Calculated properties

Compound	Space group	Case	Theory	Electronic DOS in a window of about ±0.2 eV centered on the Fermi energy [states/eV per atom]
PtCuO2	Pmna	(110) surface, 9.9 Å film	r2SCAN	0.578
B2 AuMg	Pm-3m	(110) surface, 9.2 Å film	LDA	0.316
Si₂CGe (010)	Cm	5.1 Å film	PBEsol	0.396
NiCu₅ (110)	C2/m	9.8 Å film	r2SCAN	0.357